Formula	Case	Functional	Shortest bond from adsorbate Ru to surface Ru [Å]	Shortest bond from adsorbate O to surface Ru [Å]	Shortest bond from adsorbate C to surface Ru [Å]	Longest C-C bond length within the adsorbate [Å]	Longest Ru-O bond length within the adsorbate [Å]	Longest C-O bond length within the adsorbate [Å]
Ru(acac)3(ads) on Ru(10-15)	acac: acetylacetonate	rev-vdW-DF2	2.58	1.98	2.22	1.52	2.12	1.39